DFT results

Formula & Case & Theory & Remark & Result \\
\hline
the aqueous cleavage of the Si-N bond of Si(NH2)2(OH)-NHSiH3 (a cluster model of silicon nitride) by water (helped by H2SO4) & 3 further explicit waters, etchant at 1 mol/L, its parts already together, associative path & ωB97M-V/SMD//B3LYP-D4 & this method missed its lab check; probably overstates the barrier, as another protonated group would leave first; ωB97M-V's Si-N barriers are far below those from measured etch rates & largest free energy barrier at 25 °C measured from the reactants or any preceding minimum 42.1 kJ mol⁻¹; log10 of the pseudo-first-order Eyring rate constant per bond in s⁻¹ at 25 °C and 1 mol/L preassociated etchant 5.4 \\
aqueous cleavage of the Si-C bond of Si(OH)3-CH2NH2 (a cluster model of a low-k film, as made or after a plasma) by HF & explicit solvation by 3 further H2O, 1 mol dm⁻³ etchant, by an associative mechanism & ωB97M-V/C-PCM//B3LYP-D4 & this method missed its lab check & largest free energy barrier at 25 °C measured from the reactants or any preceding minimum 103.5 kJ mol⁻¹; log10 of the per-bond transition state theory rate in s⁻¹ at 25 °C in 1 M etchant -5.3 \\
aqueous cleavage of the Al-O bond of [C2H8AlO8]⁺ (SMILES O=C1[O][Al+:1](<-[OH2])(<-[OH2])(<-[OH2])(<-[OH2:2])[O]C1=O, between its mapped atoms) by water & microsolvated by 3 additional waters, water exchange in pure water & LC-ωPBE-D3(BJ)/SMD//B3LYP-D4 & this method missed its lab check; ωB97M-V's barriers on metals are below measured ones & largest free energy barrier at 25 °C measured from the reactants or any preceding minimum 34.2 kJ mol⁻¹; base-10 logarithm of the per-bond Eyring rate (s⁻¹) in neat water at 25 °C 6.8 \\
SiH(NH$_2$)$_2$–NHSiH$_3$ + HF/H$_3$O⁺ reaction in water (Si–N cleavage, cluster model of H-rich nitride or polysilazane) & associative mechanism, not the lowest pathway located, 3 additional explicit waters, preformed etchant complex at 1 mol/L & PBE0-D3(BJ)/SMD//B3LYP-D4 & this method missed its lab check; ωB97M-V's Si-N barriers are far below those from measured etch rates & largest free energy barrier at 25 °C measured from the reactants or any preceding minimum 34.7 kJ mol⁻¹ \\
HF$_2$⁻-mediated Ge–O cleavage of GeF$_3$-OSiH$_3$, a cluster model of oxidized SiGe, in aqueous solution & explicit solvation by 3 further H2O, 1 mol dm⁻³ etchant, by an associative mechanism & LC-ωPBE-D3(BJ)/SMD//B3LYP-D4 & this method missed its lab check & largest free energy barrier at 25 °C measured from the reactants or any preceding minimum 48.8 kJ mol⁻¹; log10 of the per-bond transition state theory rate in s⁻¹ at 25 °C in 1 M etchant 4.2 \\
Si–O bond cleavage in Si(OSiH$_3$)$_3$-OH (a cluster model of SiO$_2$) by HF in aqueous solution & explicit solvation by 3 further H2O, 1 mol dm⁻³ etchant, by an associative mechanism & PBE0-D3(BJ)/SMD//B3LYP-D4 & this method missed its lab check & largest free energy barrier at 25 °C measured from the reactants or any preceding minimum 63.7 kJ mol⁻¹; log10 of the per-bond transition state theory rate in s⁻¹ at 25 °C in 1 M etchant 1.6 \\
Zr–O bond cleavage in Zr(OH)$_3$-OZr(OH)$_3$ (a cluster model of ZrO$_2$) by HCl in aqueous solution & 3 extra explicit H2O, [preassociated etchant] = 1 M, via initial coordination of the entering group to the metal & LC-ωPBE-D3(BJ)/SMD//B3LYP-D4 & this method missed its lab check; the metal has fewer neighbors than in many solids, so may react far more easily than its film; the metal may hold too few waters; ωB97M-V's barriers on metals are below measured ones; forms with a further bridge, which can be much lower, were left out & largest free energy barrier at 25 °C measured from the reactants or any preceding minimum 48.6 kJ mol⁻¹; log10 of the pseudo-first-order Eyring rate constant per bond in s⁻¹ at 25 °C and 1 mol/L preassociated etchant 4.3 \\
cleavage of the Ge–O bond by aqueous F⁻ in the Ge(OH)$_2$F-OGe(OH)$_3$ cluster model of GeO$_2$ & explicit solvation by 3 further H2O, 1 mol dm⁻³ etchant, by an associative mechanism & r²SCAN-D4/SMD//B3LYP-D4 & this method missed its lab check & largest free energy barrier at 25 °C measured from the reactants or any preceding minimum 40.5 kJ mol⁻¹; log10 of the per-bond transition state theory rate in s⁻¹ at 25 °C in 1 M etchant 5.7 \\
aqueous-phase rupture of the Si–O linkage by H$_3$PO$_4$ in titanium silicate modeled as the cluster Si(OH)$_3$-OTi(OH)$_3$ & explicit solvation by 3 further H2O, 1 mol dm⁻³ etchant, by an associative mechanism & ωB97M-V/C-PCM//B3LYP-D4 & this method missed its lab check; a lower path may exist; the metal has fewer neighbors than in many solids, so may react far more easily than its film; the metal may hold too few waters; forms with a further bridge, which can be much lower, were left out & largest free energy barrier at 25 °C measured from the reactants or any preceding minimum 78.4 kJ mol⁻¹; log10 of the per-bond transition state theory rate in s⁻¹ at 25 °C in 1 M etchant -0.9 \\
aqueous cleavage of the Si-O bond of SiF2-O in the ring SiF2O(SiH2O)3 (a cluster model of SiO2) by acid hydrolysis with H3O⁺ & explicit solvation by 3 further H2O, 1 mol dm⁻³ etchant, by an associative mechanism & PBE0-D3(BJ)/SMD//B3LYP-D4 & this method missed its lab check; probably too high, as the hydronium must stay beside the bond & largest free energy barrier at 25 °C measured from the reactants or any preceding minimum 79.9 kJ mol⁻¹; log10 of the per-bond transition state theory rate in s⁻¹ at 25 °C in 1 M etchant -1.2 \\
the aqueous cleavage of the Si-F bond of Si(OH)3-F by H3PO4 & 3 further explicit waters, etchant at 1 mol/L, associative path & ωB97M-V/C-PCM//B3LYP-D4 & this method missed its lab check & largest free energy barrier at 25 °C measured from the reactants or any preceding minimum 71.1 kJ mol⁻¹; log10 of the per-bond transition state theory rate in s⁻¹ at 25 °C in 1 M etchant 0.3 \\
NH$_2$O⁻-induced splitting of Si(OSiH$_3$)$_2$F-OSiH$_3$ (SiO$_2$ model cluster) at its Si–O bond under aqueous conditions & explicit solvation by 3 further H2O, 1 mol dm⁻³ etchant, by an associative mechanism & LC-ωPBE-D3(BJ)/SMD//B3LYP-D4 & this method missed its lab check & largest free energy barrier at 25 °C measured from the reactants or any preceding minimum 56.9 kJ mol⁻¹; log10 of the per-bond transition state theory rate in s⁻¹ at 25 °C in 1 M etchant 2.8 \\
HF$_2$⁻-mediated Si–N bond breaking in the SiF$_3$-NHSiH$_3$ cluster model of silicon nitride in water & no further explicit waters, etchant at 1 mol/L, associative path & r²SCAN-D4/SMD//B3LYP-D4 & this method missed its lab check; with so few waters the separated reactants lie too high, so the etchant seems too reactive; ωB97M-V's Si-N barriers are far below those from measured etch rates & largest free energy barrier at 25 °C measured from the reactants or any preceding minimum 32.7 kJ mol⁻¹; log10 of the per-bond transition state theory rate in s⁻¹ at 25 °C in 1 M etchant 7.1 \\
aqueous scission of the germanium–oxygen bond in GeH$_2$(SiH$_3$)-OH (a molecular model for SiGe) by HF in the presence of H$_3$O⁺ & 3 more waters included explicitly, 1 mol dm⁻³ etchant with its components already associated, proceeds associatively & ωB97M-V/C-PCM//B3LYP-D4 & this method missed its lab check; rough, as its top isn't a saddle & largest free energy barrier at 25 °C measured from the reactants or any preceding minimum 28.6 kJ mol⁻¹; log10 of the pseudo-first-order Eyring rate constant per bond in s⁻¹ at 25 °C and 1 mol/L preassociated etchant 7.8 \\
aqueous cleavage of the Al-O bond of [Al(OH)3-OSi(OH)3]⁻ (a cluster model of a silicate of Al) by F⁻ & with 3 extra explicit water molecules and 1 M etchant, route where the new group first attaches to the metal & r²SCAN-D4/SMD//B3LYP-D4 & this method missed its lab check; continuum solvation is poor at so high a charge; the metal has fewer neighbors than in many solids, so may react far more easily than its film; the metal may hold too few waters; ωB97M-V's barriers on metals are below measured ones; forms with a further bridge, which can be much lower, were left out & largest free energy barrier at 25 °C measured from the reactants or any preceding minimum 41.8 kJ mol⁻¹; log10 of the per-bond transition state theory rate in s⁻¹ at 25 °C in 1 M etchant 5.5 \\
the aqueous oxidation of the Si-Ge bond of SiH2(OH)-Ge(GeH3)3 (a cluster model of SiGe) by HO2⁻ & 3 further explicit waters, etchant at 1 mol/L, multistep oxidation & PBE0-D3(BJ)/SMD//B3LYP-D4 & this method missed its lab check; ωB97M-V's barriers for Ge and SiGe are far above those from measured etch rates & largest free energy barrier at 25 °C measured from the reactants or any preceding minimum 34.9 kJ mol⁻¹; log10 of the per-bond transition state theory rate in s⁻¹ at 25 °C in 1 M etchant 6.7 \\